First-principles data

When triclinic SiGe3Te4I4 [P1, #1] is calculated with BEEF-vdW, the energy of mixing from SiTeI and GeTeI in the C2/m structure is 2.320 meV/atom.